Computed values

* Mn3PtN (P-4m2), neutral oxygen interstitial, 40-atom cell: r2SCAN density of states within about 0.4 eV of the Fermi level 0.417 states/eV per atom, spin polarisation near the Fermi level 3.68 %, net spin moment of the cell 1.484 μB, largest spin moment on one atom 3.598 μB
* TaTi3Ru4Ni4Pt4 (Immm): vdW-DF2 density of states within about 0.4 eV of the Fermi level 0.878 states/eV per atom
* LaAu4ZnAl2 (R-3m), Cu substituting for Zn, 1 in 4: r2SCAN density of states within about 0.4 eV of the Fermi level 0.370 states/eV per atom
* AsO (arsenic monoxide) (P-1): SCAN+rVV10 density of states within about 0.4 eV of the Fermi level 0.085 states/eV per atom
* tetragonal VIr, gallium at the iridium position, 12.5% Ga: r2SCAN density of states within about 0.4 eV of the Fermi level 0.864 states/eV per atom
* NbO-type molybdenum mononitride, neutral boron interstitial, 24-atom cell: r2SCAN-L density of states within about 0.4 eV of the Fermi level 0.454 states/eV per atom
* Hf2TiN2 (C2/m): optPBE-vdW density of states within about 0.4 eV of the Fermi level 0.464 states/eV per atom
* TiW4Si10 (I4/mmm), chromium at the tungsten position (site 1 of 2), 12.5% Cr: optPBE-vdW density of states within about 0.4 eV of the Fermi level 0.218 states/eV per atom
* Zr3Ti3GaSb2 (P-62m): PBEsol density of states within about 0.4 eV of the Fermi level 0.600 states/eV per atom
* Sc3RuPt2 (P4/mmm), neutral missing scandium atom (14-fold site), 24-atom cell: MS-B86bl (remark: doubtful) density of states within about 0.4 eV of the Fermi level 0.365 states/eV per atom
* Y3CoAl3Sn2 (P31m): MGGAC density of states within about 0.4 eV of the Fermi level 0.325 states/eV per atom
* Rh2ZnIn5 (P4_2/m): PBEsol density of states within about 0.4 eV of the Fermi level 0.328 states/eV per atom, shear modulus (Hill average) 45.32 GPa, Young's modulus (Hill average) 117.3 GPa, elastic constant C11 158.8 GPa, elastic constant C12 62.59 GPa, elastic constant C13 74.76 GPa